formula & system & functional & remark & Ga 1s binding energy shift without final-state effects, relative to the Ga average in the defect-free film [eV] & Ga 1s BE shift (initial state only, same atom, defective minus pristine) [eV] \\
\hline
low-density a-InGaZnO$_{4}$ (ρ = 5.24 g/cm³) & Ga atom (bonded to 4 O; 3.59 Å from the defect) at interstitial H (charge -1; as a hydroxyl; nearest metals Zn at 2.4 Å, Zn at 2.4 Å, Ga at 2.6 Å, In at 2.9 Å and In at 3.5 Å) & DFT-r2SCAN & not checked against measurements; a learned potential made the glass; it may ionize in a larger cell; metals trap two of the electrons, and in HSE06 such forms are almost never as stable as charge +1; without the cell's charged background, about 0.2 eV higher per unit of positive charge; with the core hole its sign may differ & 0.44 & 0.02 \\